DFT results

Within DFT (LDA), Ga3B3N5As (P3m1) is found to have a density of states N(E) averaged over approximately E_F ± 0.4 eV of 0.107 states/eV per atom.

Within DFT (LDA), TiNbSi2 (P4/mmm) is found to have an E_form of -0.40 eV/atom.